DFT results

PBEsol run on Cd4BeSeS4 in P1 finished: reciprocal of the direction-averaged inverse hole effective mass = 0.315 m0, isotropic shear modulus μ (Hill approximation) = 22.34 GPa, Hill-averaged Young's modulus = 60.12 GPa, highest Γ-point phonon frequency of the simulation cell = 510.9 cm-1, formation energy referenced to the I-4 phases of BeCd4Se5 and BeCd4S5 = 2.517 meV per atom, isotropic Poisson ratio (VRH) = 0.345
r2SCAN run on Cu2SiSe3 in Imm2, neutral V_Se (next to 3 Cu and 1 Si), relative to the pure elements, supercell of 30 atoms finished: ΔEf = 2.2 eV
HSE06 run on Hg2OS in I-42d finished: average volume per atom = 22 A^3/atom
LDA run on BaRbBr3 in Pmmn, Ca_Rb, 1/6 substitution (remark: doubtful) finished: total magnetic moment per cell = 0.167 μ_B, maximum atom-resolved spin moment = 0.067 μ_B
HSE06 run on V2WSi2 in P4/mbm, (100) surface, 9.7 Å film (remark: doubtful: it includes the strain energy of another functional's geometry) finished: E_surf = 2.6 J/m2
PBEsol run on distrontium copper trioxide in Immm, Na_Sr, 1/10 substitution finished: substitution energy = 2.9 eV
LDA run on (110) Al2CuNi surface in Fm-3m, t_film = 4.1 Å (remark: doubtful) finished: E_vac − EF = 4.9 eV
PET-OMat-S+D3(BJ) (machine-learned potential) run on In3PAsSb in Pm, S substituting for As (site 1 of 2), 1 in 4 finished: substitution energy = -0.6 eV
r2SCAN run on (111) PdRb2F6 surface in Fm-3m, t_film = 14.8 Å finished: E_surf = 0.1 J/m2
LDA run on Sc4Ir2Rh in R-3m, (0001) surface, 21.9 Å film finished: E_vac − EF = 3.1 eV
PBEsol run on Zr2Hf2S5Te3, isolated sheet finished: E_vac − EF = 5.2 eV
r2SCAN run on (11-20) Cu2NiCo3 surface in P-6m2, t_film = 3.7 Å finished: E_surf = 2.3 J/m2
PBEsol run on Cu6PdRh in P4/mmm, neutral Rh_Cu (next to 8 Cu, 2 Pd and 2 Rh), relative to the pure elements, supercell of 32 atoms finished: ΔEf = 0.4 eV
r2SCAN run on (110) Zn4Ag4Au5 surface in I4/m, t_film = 21.3 Å finished: E_vac − EF = 4.1 eV
r2SCAN run on InGaAs2 in I-42d, (110) surface, 8.3 Å film finished: ionization energy = 5.2 eV
HSEsol run on Mo3WNbTa in P21/m finished: density of states within about 0.4 eV of the Fermi energy = 0.419 states/eV per atom
PBEsol+D3(BJ) run on In6Ga12As3Bi2Sb13 in P31m, pair in the middle configuration (remark: doubtful: it includes the strain energy of another functional's geometry) finished: pair association energy (negative favors association) = -0.044 eV
r2SCAN run on Pt2CuZn in P4/mmm, Pd substituting for Cu, 1 in 8 finished: substitution energy = 0.5 eV
r2SCAN run on (100) CuAuNi2 surface in I-4m2, t_film = 5.5 Å (remark: doubtful) finished: E_vac − EF = 4.9 eV
AM05 run on (101) Ni2TiSi3 surface in I4/mmm, t_film = 7.3 Å finished: density of states within about 0.2 eV of the Fermi energy = 0.483 states/eV per atom
PBEsol run on Ga2Fe3, (10-11)-oriented film, ≈8-Å-thick layer finished: E_vac − EF = 4.4 eV
PBEsol run on (100) MnYSiN surface in P4/nmm, t_film = 7.2 Å finished: average nearest-neighbour interatomic distance = 2.033 Å, z_max − z_min of the slab's atomic positions = 5.824 Å, minimum distance between any two atoms = 1.748 Å
HISS run on (100) α-vanadia surface in Pmmn, t_film = 7.1 Å finished: CBM depth below vacuum = 5.3 eV [measured: V2O5 (Pmmn): electron affinity 6.46 eV]
HSE06 run on SnHgSrBa in F-43m, neutral Ba_Hg, 32 atoms/cell (remark: doubtful: the run may have ended in a false, metastable or unconverged electronic or spin state) finished: calculated largest energy gap near the Fermi level = 0.244 eV, calculated HOMO-LUMO energy gap ΔEHL = 0.244 eV, total magnetic moment per cell = 2 μ_B, maximum atom-resolved spin moment = 0.069 μ_B
HSE06 run on Bi2ScS4Br in C2/m finished: unit-cell parameter a = 12.70 Å, b-axis length = 3.829 Å, lattice parameter c = 9.651 Å
r2SCAN run on AlIn3N2P2 in Amm2, neutral V_Al, 32 atoms/cell finished: maximum change in position of a host atom = 0.710 Å
LDA run on Sc6SiS5 in C2/m, In_Si, 1/4 substitution finished: density of states within about 0.4 eV of the Fermi energy = 0.455 states/eV per atom
r2SCAN run on IrSr2O3, (100)-oriented film, thickness: approx. 7 Å, indexing: ordered cell, substitution: Co for outermost Ir finished: density of states within about 0.2 eV of the Fermi energy = 0.299 states/eV per atom, spin polarization near the Fermi level = -4.07 %, maximum atom-resolved spin moment = 2.009 μ_B
SOGGA run on (100) VCsSSe2 surface in P-1, t_film = 10.9 Å finished: total magnetic moment per atom = 0.1 μB/atom
r2SCAN run on Hf6RuIn2 in P-62m, Ag substituting for In, 1 in 6 finished: unit-cell parameter a = 8.107 Å, lattice parameter c = 3.334 Å, average nearest-neighbor distance at the 11-coordinate dopant site = 3.074 Å, relative change in volume per atom = -0.570 %
revPBE0 run on CaSrSe4 in P4/nbm finished: calculated band gap Eg = 2.1 eV
MACE-MPA-0 (machine-learned potential) run on CuNi4Y2P3 in P-4m2, neutral V_Y, relative to the pure elements, supercell of 40 atoms finished: ΔEf = 4.2 eV